Computed values

perovskite AlSc3N, constrained to the Sc3InN lattice by PBEsol => calculated band-gap energy 0.0 eV
2H-SiC [P63mc], +0.5% uniaxial strain along [0001] by GW (G0W0 from PBE) => calculated lowest direct band-gap energy E_dir 4.936 eV [experimental value: unstrained SiC (cubic, F-43m): smallest direct gap 6.0 eV (300 K)]